Computed values

Off-center O on Si's site in Ni3Si in Pm-3m was studied in DFT (r2SCAN), where its point-defect relaxation volume from a 216-site supercell calculation equals 2.6 Å³, its distance from the point-defect atom to the closest nickel atom equals 1.92 Å, its off-centre displacement of the O defect atom from its site equals 0.88 Å and its Bader net charge of the oxygen atom forming the defect equals -0.97 e.
one Co atom on a substrate-free 1T-HfS2 single layer with an isolated S vacancy in the upper atomic plane of S (as adsorbed, bottom-side approach) was studied in r2SCAN+rVV10, where its net Bader charge of Co equals -0.11 e, its shortest Co-S distance equals 2.15 Å and its shortest Co-Hf distance equals 2.60 Å.
Within r2SCAN+rVV10, a 2-atom Ta cluster on monolayer 1T-HfS2 (unreacted with the surface) (remark: this method missed its lab check; rests on an intact structure that is metastable against reacting with the surface) is found to have an energy of the heaped or upright form less the flat-lying form of 1.37 eV.
the gas-phase ion-pair formation e⁻ + SiH2(PH3) → SiH2⁻ + PH3⁺ + e⁻ was studied in ωB97M-V//ωB97X-D3(BJ) (remark: not checked against measurements), where its thermochemical threshold at 0 K equals 9.79 eV.
Within rev-vdW-DF2, the band of the antisymmetric deformation of GeH3 bonded to Ge (2 modes per cell) at the reacting site after the step GeH4(g) → GeH3* + H* (at the two atoms of one dimer (bare Si and bare Ge)) on otherwise H-covered Si(001)-2×1 (2.4 nm² cell) (remark: the product may have lower forms) is found to have an intensity-weighted average harmonic wavenumber of 847 cm⁻¹.
Within r2SCAN+rVV10, the etch step *Ti + *OH + HF(g) + NH3(g) → *Ti-F + H2O(g) + NH3(g) (HF turning OH into H2O, with NH3 as the proton's relay) on hydroxylated anatase TiO2(001), with 4.7 terminal OH per nm² (1.28 nm² cell) (remark: the saddle covers only a later part of the step) is found to have a ν_imag of the transition state (lower bound) of 202 cm⁻¹.
Within scalar-relativistic ωB97M-V, a pair of neutral Zn and Os atoms in vacuum (energies in the center-of-mass system, classical scattering by the repulsive branch of the lowest state identified) (remark: not checked against measurements) is found to have a σ_m at 100 eV of 4.41 Å², a σ_m at 300 eV of 2.83 Å², a σ_m at 1000 eV of 1.63 Å² and a σ_m at 3000 eV of 0.923 Å².
Within DFT (LDA), antipolar orthorhombic (Pbca) ZrO2 with Ta on 12.5% of the cation sites and compensating vacancies on 3.12% of the cation sites (stress-free, one quasi-random Zr27Ta4O64 cell) (remark: not checked against measurements) is found to have an energy above the polar orthorhombic phase (Pca2_1) of -12.1 meV per formula unit.
ZrCuSiP in P4/nmm (r2SCAN lattice parameters and atomic positions) was studied in LAK, where its specific Sharvin conductance, (001) plane equals 0.146 ×10¹⁵ S/m², its specific Sharvin conductance, (100) plane equals 0.278 ×10¹⁵ S/m², its specific Sharvin conductance, (110) plane equals 0.246 ×10¹⁵ S/m², its specific Sharvin conductance, (101) plane equals 0.267 ×10¹⁵ S/m² and its specific Sharvin conductance, (111) plane equals 0.242 ×10¹⁵ S/m².
Within DFT (r2SCAN), an O atom (bonded to 1 In, 1 Ga and 2 Zn; 3.05 Å from the defect) at an O vacancy holding one H (charge +1; as H on metal; the missing O was bonded to 2 In and 2 Zn; nearest metals Zn at 2.0 Å, In at 2.2 Å, In at 2.2 Å, Zn at 2.5 Å and Zn at 3.5 Å) in amorphous indium gallium zinc oxide with an atomic ratio of In:Ga:Zn = 2:1:1 (remark: not checked against measurements; a learned potential made the glass; without the cell's charged background, about 0.2 eV higher per unit of positive charge; with the core hole its sign may differ) is found to have an initial-state O 1s binding energy relative to the average for oxygen in the defect-free film of -0.07 eV and an initial-state oxygen 1s core-electron binding energy minus that of the same atom without the defect of 0.12 eV.
The reaction [C2H3O2]* + WCl5 → Cl* + [C2H3O2]WCl4 at a full inhibitor layer of acetic acid (bound by AcOH + NH2* → C2H3O2* + NH3; 4.3 per nm²) on amorphous Si3N4 surface with 4.3 NH2 nm⁻² and 4.3 NH nm⁻² (1.16 nm² of surface per supercell) was studied in HSE06-D3(BJ)//r2SCAN+rVV10 (remark: not checked against measurements; its edge-sharing tetrahedra may be unusually reactive; one patch of a glass that a learned potential made; the slab has a lower form), where its transition-state energy relative to the separated reactants equals 0.23 eV, its E_a from the adsorbed state equals 1.27 eV and its overall energy change of reaction from isolated reactants to isolated products equals -0.06 eV.
Within DFT (r2SCAN), Ag on Si's site in zinc-blende SiGe in F-43m (an ordered alloy, in its lowest form at each charge) (remark: the spin is unsure; not checked against measurements) is found to have a trace of the relaxation volume tensor for q = -1, E_F at the VBM of 6.8 Å³, a relaxation volume in charge state -1 with the Fermi level at the conduction band minimum of 9.6 Å³, a biaxial strain coefficient of the defect formation energy ((001) plane, tensile positive), lowest value over all orientations, charge state -1, Fermi energy at the valence-band edge of -82 meV/%, a maximum dE_f/dε over defect orientations for biaxial tensile strain in the (001) plane, q = -1, E_F at the VBM of -28 meV/%, a lowest slope of formation energy vs. tensile strain among defect orientations, uniaxial stress along [110], charge -1, Fermi level at the valence band maximum of -50 meV/% and a max. dE_f/dε over orientations (uniaxial stress ∥ [110], tensile ε > 0, q = -1, E_F = E_VBM) of -14 meV/%.
a single Ag_Rh defect on a site 2.2 Å under the stepped (211) surface of Rh was studied in rev-vdW-DF2, where its vertical position of Ag above the clean surface's outermost atoms equals -2.26 Å, its Ag off-centering distance equals 0.03 Å, its d_min(Ag–Rh) equals 2.67 Å, its net Bader charge of Ag equals 0.05 e and its maximum host-atom displacement Δr_max equals 0.06 Å.
Within r2SCAN+rVV10, monoclinic (P21/c) ZrO2 with Co on 3.12% of the cation sites and compensating vacancies on 1.56% of the O sites (stress-free, one quasi-random Zr31CoO63 cell) is found to have a ρ of 5.775 g/cc and an effective phonon frequency of the polar modes of 348 cm⁻¹.
Within r2SCAN+rVV10, one Co atom on free-standing monolayer 1H-WSe2 with two neighbouring Se vacancies in the upper face (where it lands from below) (remark: this method missed its lab check) is found to have an atom height above the monolayer mid-plane of -2.68 Å.
The reaction Br(g) → Br(surface) on Br adsorbed on clean Ag(100), coverage 18.1 nm⁻² (periodic surface cell, 1.33 nm² in area) was studied in RPBE//r2SCAN+rVV10 (remark: r2SCAN+rVV10 missed its lab check; a rebuilt layer, which a real surface needn't reach), where its mean ΔE_rxn from zero up to this coverage equals -1.95 eV.